DFT results

According to PBEsol+U, Ba<sub>2</sub>TiSnO<sub>6</sub> in P4/mmm has a volume per atom of 13.6 Å^3/atom.
At the GGA-PBEsol level, B<sub>6</sub>N<sub>3</sub>AsP<sub>2</sub> in Cm (biaxially strained by +3% in the (001) plane) shows a DOS near E<sub>F</sub> (about ±0.4 eV) of 0.037 states/eV per atom, a strain energy of 27.53 meV/atom and a half-trace of the in-plane stress tensor (compression negative) of 15.58 GPa.
At the HSE06@PBE level, LiBiHfZrO<sub>6</sub> in I-4 shows a calculated minimum vertical band gap of 3.496 eV.
At the GGA-PBE level, PtNiAl3 in P3m1 (-0.8% uniaxial strain along [1-100]) shows a lattice parameter a of 4.124 angstrom, a cell parameter along the c axis of 5.093 angstrom, a density of 7.369 g/cm3, a ⟨d<sub>NN</sub>⟩ of 2.486 angstrom, a shortest center-to-vertex distance in the Al coordination polyhedron of 2.461 angstrom and a d<sub>max</sub> from Al to its first coordination shell of 3.094 angstrom.
At the GGA-PBE level, Mg<sub>2</sub>Cd<sub>4</sub>ZnS<sub>7</sub> in R-3m shows a lattice parameter a of 3.790 angstrom, a cell parameter along the c axis of 65.28 angstrom, a density of 4.833 g/cm3, a ⟨d<sub>NN</sub>⟩ of 2.665 angstrom, a shortest center-to-vertex distance in the Cd coordination polyhedron of 2.721 angstrom and a d<sub>max</sub> from Cd to its first coordination shell of 2.740 angstrom.
At the rVV10 level, Sr<sub>2</sub>TiSnO<sub>6</sub> in P4/mmm shows a bulk modulus B<sub>0</sub> of 159 GPa.
At the GGA-PBE level, Al<sub>2</sub>S<sub>3</sub> in R-3 (at the lattice parameters of Cr<sub>2</sub>S<sub>3</sub>) (remark: without LO-TO splitting) shows a maximum zone-center phonon frequency (no LO-TO splitting) of 468 cm^-1.
According to r²SCAN, shandite-type Ni<sub>3</sub>Sn<sub>2</sub>S<sub>2</sub> has a heat of formation of -0.40 eV/atom.
According to DFT-LDA, orthorhombic CaHfCo₅Ni₅ intermetallic in Cmm2 has a heat of formation of -0.08 eV/atom.
At the GGA-PBE level, AuO<sub>2</sub> in P4<sub>2</sub>/mnm (remark: doubtful: it includes the strain energy of another functional's geometry) shows an energy per atom referenced to the Fd-3m structure of -143.0 meV/atom.
According to GGA-PBE, a free-standing 2D crystal of PbTiBr<sub>6</sub> (uniaxially strained by +3.2% along a shortest lattice vector) has a calculated energy gap of 1.49 eV.
According to GGA-PBE, LiAgP<sub>2</sub>S<sub>6</sub> in C2 (remark: doubtful: it includes the strain energy of another functional's geometry) has a heat of formation of -0.35 eV/atom.
At the GGA-PBE level, ordered Sn<sub>0.125</sub>Si<sub>0.875</sub> in P-43m (biaxially strained by -1% in the (001) plane) shows a density of 2.993 g/cm3, a ⟨d<sub>NN</sub>⟩ of 2.405 angstrom, a shortest center-to-vertex distance in the Sn coordination polyhedron of 2.537 angstrom, a d<sub>max</sub> from Sn to its first coordination shell of 2.537 angstrom and a relative change in the (001) interplanar spacing of 0.767 %.
At the r²SCAN level, ordered Hf<sub>0.5</sub>Ti<sub>0.5</sub>O<sub>2</sub> in Cm (biaxially strained by +1% in the (010) plane) (remark: doubtful) shows an effective mass of electrons of 5.97 m_e.
According to PW91, MnNi2Si in P42/mmc (remark: not the ground state) has a total magnetic moment per atom of 0.92 μB per atom.
At the PBE+D3(BJ) level, ReSSe in P-3m1 (biaxially strained by +1% in the (0001) plane) shows a relative change in the (0001) interplanar spacing of -0.939 %.